Simulation summary

According to r2SCAN+rVV10, Y,Ta co-doped antipolar orthorhombic Pbca Hf$_{0.5}$Zr$_{0.5}$O$_{2}$ with 6.25% Y and 6.25% Ta on the cation sites (polar-phase (001) in-plane lattice, ε$_{∥}$ = +2%, this phase in its lowest-energy epitaxial orientation, single quasirandom Hf$_{14}$Zr$_{14}$Y$_{2}$Ta$_{2}$O$_{64}$ supercell) (remark: not checked against measurements) has an energy relative to the polar Pca21 film of -21.3 meV per formula unit. At the r2SCAN level, B on Ga's site next to Mg on Ga's site in zinc-blende GaAs [F-43m] (charge -1) shows a Bader charge of As (one atom 4.3 Å from the defect's centre) of -0.93 e, a Bader charge of Ga (one atom 4.4 Å from the defect's centre) of 0.66 e, a Bader charge of Ga (mean over 2 atoms 4.5 Å from the defect's centre) of 0.67 e, a Bader charge of Ga (mean over 3 atoms 5.2 Å from the defect's centre) of 0.66 e, a Bader charge of Ga (mean over 2 atoms 5.3 Å from the defect's centre) of 0.66 e and a Bader charge of Ga (one atom 5.9 Å from the defect's centre) of 0.65 e. At the r2SCAN+rVV10 level, NiCp2 adsorbed on TiN(111), with a full layer of NH in the places of the next N (molecular adsorption, coverage 1.08 nm⁻²) (remark: an idealized termination) shows a net Bader charge on the adsorbate of -0.01 e, a work function change on adsorption of 0.01 eV and a magnitude of the adsorbate's Hirshfeld spin moment of 1.99 μB. At the r2SCAN level, an O atom (neighbours Ga at 1.92 Å (which has 5 O), Ga at 1.99 Å (6 O), Ga at 2.11 Å (5 O), In at 2.30 Å (4 O); 3.49 Å from the defect) at an O vacancy holding one H (charge 0; as H on metal; the missing O was bonded to 1 In and 2 Ga; nearest metals Ga at 2.0 Å, Ga at 2.3 Å, In at 2.4 Å, In at 2.7 Å and In at 3.5 Å) in amorphous In-Ga-O with In:Ga = 1:1 (remark: a learned potential made the glass; this form is never the stable one in HSE06) shows a net s spin on the atom (in its PAW sphere) of 0.005 electrons and a net p spin on the atom (in its PAW sphere) of 0.065 electrons. According to r2SCAN+rVV10, Mo-site Na (Na$_{Mo}$) in hexagonal MoTe$_{2}$ has a Bader charge of the Na atom (defect charge +1) of 0.79 e and a Bader charge of the Na atom (defect charge -2) of 0.79 e. According to HSE06, Mg-site Ti (Ti$_{Mg}$) in ordered Mg$_{0.25}$Zn$_{0.75}$Se [P$\bar{4}$3m, No. 215] (ordered alloy, chemical potentials referenced to the elemental phases) (remark: a hybrid suits this metal reservoir poorly; not checked against measurements) has a formation energy with Fermi level in mid gap of 0.54 eV, a most stable charge with Fermi level in mid gap of 1 e, a formation energy with Fermi level at valence band top (charge +2) of -1.26 eV, a formation energy with Fermi level at valence band top (charge +1) of -0.78 eV and a formation energy with Fermi level at valence band top (charge 0) of 0.78 eV. At the r2SCAN+rVV10//rev-vdW-DF2 level, the reaction Ir(EtCp)(cod)(g) + AlH3(N(CH3)3)(g) → IrAl(s) + cyclo[C(CHCH3)CHCHCHCH](g) + N(CH3)3(g) + 4 C2H4(g) (cod: 1,5-cyclooctadiene) (remark: this method missed its lab check, putting depositions too far uphill) shows an electronic reaction energy of 0.53 eV, a reaction free energy with each gas at 1 bar (200 °C) of -3.00 eV, a reaction free energy with each gas at 1 bar (300 °C) of -3.70 eV and a reaction free energy with each gas at 1 bar (400 °C) of -4.40 eV. According to HSE06+D3(BJ)//r2SCAN+rVV10, a lone O ad-atom directly on InAs(110), with no layer in between (remark: not checked against measurements) has an adsorption energy from the free atom (negative if bound) of -3.844 eV. At the optB88-vdW//rev-vdW-DF2 level, the reaction IrCl3* → IrCl2* + Cl* on Si-terminated IrSi(011) (axes b < a < c) precovered with 12.7 H per nm² (1.57 nm² cell) (remark: the same calculation in rev-vdW-DF2 missed its lab check on clean surfaces' barriers; it may split as it lands; the barrier may be too high, as the path starts above the reactants' lowest state; no saddle, and the path may rise further) shows an energy of the proposed path's top above the adsorbed reactant of 0.98 eV. According to LAK on r2SCAN geometries, an In atom (with a share of the trapped electrons; neighbours O at 2.17, 2.20, 2.22, 2.24 and 2.32 Å; nearest metal In at 2.78 Å; 3.2 Å from the defect) at interstitial H (charge -1; as a hydroxyl; nearest metals In at 2.4 Å, Ga at 2.5 Å, In at 2.8 Å, In at 2.8 Å and In at 3.2 Å) in amorphous In-Ga-Zn-O (In:Ga:Zn = 2:1:1) (remark: such values missed their lab check, which had only other elements; a learned potential made the glass; it may ionize in a larger cell; metals trap two of the electrons, and in HSE06 such forms are almost never as stable as charge +1; includes a lasting rearrangement of the glass; the sign means little, as η is near 1) has a quadrupole coupling C_Q of ¹¹⁵In of 183 MHz and a field-gradient asymmetry η of 0.99. According to ωB97X-D3(BJ), the reactant-side complex (gas-phase protolysis, InCl$_{3}$ + PH$_{3}$ → In(PH$_{2}$)Cl$_{2}$ + HCl) (in the singlet electronic state) has a H-Cl distance (bond that the reaction forms) of 4.13 Å and a H-Cl Mayer bond order (bond that the reaction forms) of 0.00. At the HSE06 level, a Hf atom (bonded to 6 O at 1.98 to 2.17 Å; 4.1 Å from the defect's centre; 3.3 Å into the amorphous Hf0.5Zr0.5O2 from the interface) at interstitial H (charge +2; spin moment 1 μB; 5.0 Å into the amorphous Hf0.5Zr0.5O2 from the interface) in a stack of Hf$_{0.5}$Zr$_{0.5}$O$_{2}$ on SiO$_{2}$ (both amorphous) (remark: one small model of the interface) shows an intrinsic-atomic-orbital (IAO) charge of Hf (ground state) of 1.51 e. At the r2SCAN ΔSCF on r2SCAN+rVV10 geometries level, a surface Zn atom (bonded to 3 O, and to O of the adsorbate; 1.4 Å below the adsorbate-free surface's top heavy atom; one of 2 alike) beside the adsorbed product of the step OH* + HCOOH → O2CH* + H2O on hydroxylated wurtzite ZnO(0001), with 5.6 bridging OH per nm² (coverage 0.92 per nm²) (remark: the slab has an unscreened polarization field; the product may have lower forms) shows a final-state (screening) part of the Zn 2p3/2 shift (relative to the substrate's own line) of 0.18 eV. At the RPBE level, Sn diffusion along the coincidence interface of Cu(111) with Ru(0001) (matched at 13:12 surface cells, rotated by 16.1°, Ru strained by -2.7% and -2.7%) (remark: the same calculation in r2SCAN missed its lab check; an idealized interface) shows a segregation energy from its most stable site in bulk Cu (negative if bound) of -0.50 eV. At the ωB97M-V//r2SCAN+rVV10 level, Ta(NMe2)5 adsorbed on bare monoclinic HfO2(001) (coverage 0.95 per nm², reacted: split into TaC8H24N4 (on Hf and O) and C2H6N (on Hf), 1 Ta-N bond opened) (remark: not checked against measurements; the clean slab may have lower forms; other products may be lower) shows a reactive adsorption energy from the gas (negative if exothermic) of -3.41 eV. According to ωB97M-V/SMD//B3LYP-D4, the wet-etch reaction in which aqueous OH⁻ breaks the Si-Si bond of silicon modeled as a SiH(SiH$_{3}$)$_{2}$-SiH$_{3}$ cluster (2 additional explicit water molecules, 1 M etchant, associative mechanism) (remark: this method missed its lab check) has an electronic energy of the product complex relative to the separated reactants of -111.7 kJ/mol. According to r2SCAN+rVV10, the band of the Si-H stretch of SiH bonded to three Si (one mode per cell) at the reacting site after the step SiH2Cl2(g) → SiHCl2* + H* (at an adatom and the nearest rest atom (bare Si and bare Si)) on adsorbate-free Si(111)-2×2 surface with adatoms (simulation cell of 1.5 nm²) (remark: the product may have lower forms) has a harmonic wavenumber of 2158 cm-1, an anharmonic wavenumber (Morse estimate) of 2079 cm-1 and a harmonic wavenumber with D in place of H of 1552 cm-1. According to ωB97M-V//ωB97X-D3(BJ), the gas-phase conversion of In(CH$_{3}$O)$_{2}$F to In(CH$_{3}$O)$_{3}$ via protonolysis by CH$_{3}$OH with release of HF has a reaction enthalpy at 298 K of 37.5 kJ/mol, a Gibbs energy of reaction at 100 °C and 1 bar of 46.0 kJ/mol, a Gibbs energy of reaction at 200 °C and 1 bar of 48.8 kJ/mol, a Gibbs energy of reaction at 300 °C and 1 bar of 51.5 kJ/mol and a Gibbs energy of reaction at 400 °C and 1 bar of 54.3 kJ/mol. At the LAK on r2SCAN geometries level, an O atom (bonded to 2 Ga and 1 Zn; 3.73 Å from the defect) at interstitial H (charge +1; as a hydroxyl; nearest metals Ga at 2.4 Å, Ga at 2.5 Å, Ga at 2.5 Å, Zn at 3.0 Å and Ga at 3.1 Å) in amorphous Ga-Zn-O with Ga:Zn = 5:1 (remark: such values missed their lab check; a learned potential made the glass) shows a quadrupole coupling C_Q of ¹⁷O of 5.41 MHz. According to HSE06, Y-site Cr (Cr$_{Y}$) in YAG (Y$_{3}$Al$_{5}$O$_{12}$) [Ia$\bar{3}$d, No. 230] has a distance from the Cr atom to its nearest neighbour, O (charge -1) of 2.19 Å and a displacement of the Cr atom from the lattice site (charge -1) of 0.01 Å. At the ωB97M-V/C-PCM//B3LYP-D4 level, the aqueous cleavage of the Si-Si bond of SiF3-Si(SiH3)2GeH3 (a cluster model of SiGe) by water (3 further explicit waters, in pure water, associative path) (remark: this method missed its lab check) shows a Gibbs energy of the reactant complex relative to the separated reactants (25 °C) of 27.6 kJ/mol, a Gibbs energy of the first transition state relative to the separated reactants (Si-O forms and H transfer, 25 °C) of 57.4 kJ/mol, a Gibbs energy of the intermediate relative to the separated reactants (adduct, 25 °C) of 24.9 kJ/mol, a Gibbs energy of the second transition state relative to the separated reactants (Si-Si breaks and 2 H transfers, 25 °C) of 86.0 kJ/mol and a Gibbs energy of the product complex relative to the separated reactants (25 °C) of -67.9 kJ/mol. According to r2SCAN, substitutional P on Al sites at the Al$_{3}$Sc(111)/TiN(111) interface (Ti-terminated TiN) (one solute atom per 0.87 nm², with TiN strained -3.4% and -3.4% to fit a 1:4 surface-cell match at 0° rotation) (remark: this method missed its lab check; an idealized interface, with no sites tried inside the TiN; the conductor would break within itself first) has a Rice-Wang change in the work of separation per solute atom (negative if embrittling) (solute on the TiN fracture surface) of -0.60 eV and a change in the work of separation per area (solute on the TiN fracture surface) of -0.11 J/m². At the rev-vdW-DF2 level, the ALD surface step CH$_{3}$OH* + F* → CH$_{3}$O* + HF* on Rh(111) with 9.9 nm⁻² of preadsorbed F (A = 1.01 nm²) (remark: this method missed its lab check on clean surfaces' barriers) shows an activation barrier from the separately adsorbed reactants of 0.75 eV. At the ωB97M-V/SMD//B3LYP-D4 with no outer waters level, aqueous [Rh(NH2OH)(H2O)5]³⁺ (octahedral, singlet, ligand bound by 1 amine N, protonated at O on N; ligand, in any protonation state: hydroxylamine) shows an intrinsic atomic orbital charge on Rh of 1.39 e, an intrinsic atomic orbital charge on the NH2OH ligand of 0.40 e, a mean intrinsic atomic orbital charge per water ligand of 0.24 e and an intrinsic atomic orbital charge on the most positive H of 0.457 e.